DFT (r2SCAN) gives a two-dimensional crystal of W2MoReSeS7 (remark: doubtful: it includes the strain energy of another functional's geometry) a mixing energy relative to isostructural W2MoReS8 and W2MoReSe8 sheets of -12.96 meV/atom.